- isolated Na⁰–Na⁰ atom pair, lowest potential curve found, separated-atom asymptote set to zero: scalar-relativistic MP2 (remark: not checked against measurements) two-body interaction energy at 0.35 Å separation 848.0 eV, two-body interaction energy at 0.4 Å separation 599.3 eV, two-body interaction energy at 0.45 Å separation 436.5 eV, two-body interaction energy at 0.5 Å separation 327.7 eV, two-body interaction energy at 0.6 Å separation 203.1 eV, two-body interaction energy at 0.7 Å separation 142.3 eV